According to r²SCAN, Rb4RhO5 in I4, No. 79 has a formation enthalpy of -1.19 eV/atom.

According to r²SCAN, TlBH4 in F-43m has a formation enthalpy of -0.08 eV/atom.

According to r2SCAN+rVV10, Ca2CuFeO4 in Imma has a formation enthalpy of -2.16 eV/atom.

At the r²SCAN level, LaNiIr3Be4 in P4/mmm, No. 123 shows a total magnetic moment per atom of 0.00 μB/atom.

According to r2SCAN+D4, HCl3O5 in P1, No. 1 has a mass per unit volume of 1.95 g/cm3.

According to r2SCAN+rVV10, KTl2GaF6 in R-3, No. 148 has a G-modulus of 8 GPa and a modulus of elasticity of 24 GPa.

According to r²SCAN, NaCuMnSe2 in P3m1 has a V/N of 20.8 Å3/atom.

According to r2SCAN+rVV10, K3Mn2OsH9 in P6_3/mmc, No. 194 has a formation enthalpy of -0.23 eV/atom.

At the HSE level, CuBS2 in I-42d, No. 122 (remark: without LO-TO splitting) shows a highest phonon wavenumber at q = 0 (without LO–TO splitting) of 689 cm^-1.

According to r2SCAN+rVV10, Mg3SbAs in C2/m has a total magnetic moment per atom of 0.00 μB/atom.

At the r2SCAN+D4 level, P4Se3S in Cmc21 shows a mass per unit volume of 2.88 g/cm3 and a formation energy ΔE_cp relative to the most competing phases of 70 meV/atom.

According to r²SCAN, Rb2Ba3O3F2 in I4/mmm, No. 139 has a formation enthalpy of -2.79 eV/atom.

At the HSE level, CsLiHg2S3 in R3m, No. 160 shows a computed bandgap of 1.39 eV.

At the PBE with spin-orbit coupling, by independent particles and with the shift to HSE06's gap, where absorption reaches 1 per μm level, LiPbBr3 in Pnma (gap: HSE06, wavelength: 589, thickness: 500) shows an E(α = 1 μm⁻¹) with SOC of 3.49 eV.

According to r²SCAN, inverse Heusler Fe2RhGe has a maximum local magnetic moment of 3.02 Bohr magnetons, a magnetic polarization J of 1.25 T, a Fermi-level spin polarization magnitude of 22 % and a ferromagnetic stabilization energy relative to the lowest competing magnetic order of 137 meV per magnetic atom.

According to r2SCAN+rVV10, K3LuBr6 in P-31c, No. 163 has a formation enthalpy of -2.02 eV/atom.